First-principles data

compound; space group; system; method; remark; result
hafnium copper germanide (Hf₂CuGe); #11; -; LDA (VWN); -; density of states within about 0.2 eV of the Fermi level 0.801 states/eV per atom
yttrium nickel indium silicide (Y₃NiIn₃Si₂); #157; neutral yttrium vacancy defect, 27-atom supercell, elemental reference states; PBEsol; -; defect formation energy 2.95 eV
ordered LiCl₀.₇₅Br₀.₂₅; #221; -; DD-r2SCANH; -; "calculated widest gap near the Fermi level 9.091 eV; calculated gap between filled and empty levels 9.091 eV"
yttrium silver sulfide (YAgS₂); -; film with its surfaces parallel to the (001) planes, ~12 Å thick, indexed on the ordered crystal's axes, outermost S replaced by Te; HISS; -; ionization potential 6.38 eV
zirconium cobalt boride (ZrCo₃B₂); #191; -; r2SCAN+SOC; -; density of states within about 0.4 eV of the Fermi level 0.487 states/eV per atom
AlSiCN; #156; bismuth dopant on a silicon site, 1/18 substitution; LDA; doubtful: it includes the strain energy of another functional's geometry; substitution energy 7.04 eV
CsK₂At₃; #164; (101̄0) surface, t_film = 18.1 Å; PBEsol; -; surface energy 0.24 J/m²
ordered In₀.₁₂₅Al₀.₈₇₅P₀.₆₂₅As₀.₃₇₅; #8; neutral aluminum vacancy defect (site 7 of 7), 32-atom supercell, elemental reference states; MACE-MPA-0+D3(BJ) (machine-learned potential); doubtful: the cell, or its vacuum, may be too small for this result; defect formation energy 3.75 eV
V2MoB4; Immm; C substituting for B (9-fold site), 1 in 20; SG4; -; density of states within about 0.4 eV of the Fermi level 0.428 states/eV per atom
Y5Ge3; P63/mcm; -; r²SCAN; -; density of states within about 0.4 eV of the Fermi level 0.529 states/eV per atom
indium tantalate (InTaO₄); #30; neutral native oxygen interstitial, 24-atom supercell; HSE06; -; "calculated widest gap near the Fermi level 4.870 eV; calculated gap between filled and empty levels 4.870 eV"
RuCoCuAl intermetallic; #216; -; MACE-MPA-0 (machine-learned potential); -; bulk modulus 178 GPa
BaGaBO3F2; P63/m; Cd substituting for Ga, 1 in 6; PBEsol; -; "net spin moment of the cell 1 μB; largest spin moment on one atom 0.132 μB"
Ag₅Al₂ intermetallic; #166; (101̄1) surface, t_film = 7.5 Å; r²SCAN; doubtful: the cells may differ in a second way, such as a distortion that only some of them made, so their differences needn't come from the stated change; distance between the film's outermost nuclei 7.805 Å
zirconium cobalt phosphide (ZrCo₄P₂); #136; (0 0 1) surface, t_film = 8.7 Å; HSE06; doubtful; work function 4.38 eV
AlMoCN; #156; neutral molybdenum-on-aluminum antisite, 36-atom supercell; r²SCAN; -; density of states within about 0.4 eV of the Fermi level 0.401 states/eV per atom
NbMo7; P4/mmm; V substituting for Mo (site 1 of 4), 1 in 28; GAM; doubtful: it includes the strain energy of another functional's geometry; substitution energy -0.24 eV
Sr₂Au₃CuGa₄ intermetallic; #21; neutral native copper interstitial, 30-atom supercell, elemental reference states; vdW-DF2; doubtful: it includes the strain energy of another functional's geometry; defect formation energy 1.65 eV
iron nickel boride (FeNiB); #62; carbon dopant on a boron site, 1/8 substitution; PBEsol; -; "density of states within about 0.4 eV of the Fermi level 0.642 states/eV per atom; spin polarisation near the Fermi level -44.76 %; net spin moment of the cell 18.63 μB; largest spin moment on one atom 2.226 μB"
ordered Sc₂CS₀.₅Te₀.₂₅Se₀.₂₅; #44; -; PET-OMAD-S (machine-learned potential); -; energy of formation -1.24 eV per atom
Sr₂PtPd₃ intermetallic; #166; nickel dopant on a platinum site, 1/4 substitution; HISS; -; density of states within about 0.4 eV of the Fermi level 0.242 states/eV per atom
TaWMoP3; R3; neutral W interstitial, 24-atom cell; SG4; -; density of states within about 0.4 eV of the Fermi level 0.438 states/eV per atom
rhodium (Rh); -; (0 0 1) surface, t_film = 5.7 Å; optB88-vdW; -; density of states within about 0.2 eV of the Fermi level 1.534 states/eV per atom
Ag2Cu3F8; C2/m; (110) surface, 5.1 Å film; r²SCAN; -; "mean distance to the nearest neighbour 1.938 Å; distance between the film's outermost nuclei 3.126 Å; shortest distance between two atoms 1.848 Å"
ordered PtI₁.₅BrCl₀.₅; #1; -; r²SCAN; doubtful; hole mass (harmonic mean over directions) 3.692 m_e
Ca2VIr3; P63/mmc; (10-10) surface, 4.7 Å film; HSE06; -; calculated band gap 0.00 eV
wurtzite-derived beryllium silicon nitride; -; (1 0 0) surface, t_film = 12.4 Å; LDA; -; ionization potential 6.08 eV
iridium bismuth antimonide (IrBiSb); #14; -; PBEsol; without LO-TO splitting; top optical phonon 229 cm⁻¹
ordered Hf₀.₅Zr₀.₅Ga₃; #123; tin dopant on a gallium site (next to 8 Ga and 4 Hf), 1/24 substitution; WC; -; density of states within about 0.4 eV of the Fermi level 0.445 states/eV per atom
Y₅RhAu₄ intermetallic; #123; -; PBEsol; -; bulk modulus 101 GPa
RuIr₃ intermetallic; #123; neutral ruthenium vacancy defect, in the iridium-rich limit, using a cell of 32 atoms; r2SCAN+rVV10; -; defect formation energy 2.49 eV
RbK₂Bi intermetallic; #187; (112̄0) surface, t_film = 12.4 Å; PET-MAD-S 1.6 (machine-learned potential); -; surface energy 0.25 J/m²